Simulation summary

We ran DFT-r2SCAN on monoclinic Ni₂AgCu₅ (#12) ((010) in-plane biaxial strain of -1%) and found that its volume per atom is 12 A^3/atom. When cubic Mo₃Hg (#223) is calculated with DFT-PBEsol, the volume per atom is 16 A^3/atom. When rhombohedral Mg₂Hg₃Zn₂Te₇ (#160) ((101̄0) in-plane biaxial strain of -1.5%) is calculated with SevenNet-0+D3(BJ) (machine-learned potential), the volume per atom is 32 A^3/atom. We ran r2SCAN-L on cubic TiCu₄Cd (#216) and found that its volume per atom is 14 A^3/atom. We ran DFT-r2SCAN on trigonal Sr₃FeBi₂O₉ (#164) and found that its volume per atom is 14 A^3/atom. We ran PET-OMat-S (machine-learned potential) on hexagonal LaGdNi₄Ga₂ (#187) (at 8 GPa) and found that its volume per atom is 16 A^3/atom. When orthorhombic PtAg₃Cu₄ (#25) is calculated with DFT-PBEsol, the volume per atom is 14 A^3/atom. We ran DFT-HSE06 on YHfPt6 (P4/mmm) and found that its volume per atom is 17 A^3/atom. When monoclinic PdNiGe₂ (#11) (at 12 GPa) is calculated with DFT-PBEsol, the volume per atom is 14 A^3/atom. When tetragonal ScPt₂Cd (#123) is calculated with WC, the volume per atom is 17 A^3/atom. When hexagonal Mn₃ZnC₂ (#194) (spin-paired calculation) is calculated with DFT-HSE06, the volume per atom is 10 A^3/atom. When orthorhombic TiRuNi₃Al₃ (#38) (+1.6% [100] uniaxial strain) is calculated with DFT-r2SCAN, the volume per atom is 13 A^3/atom.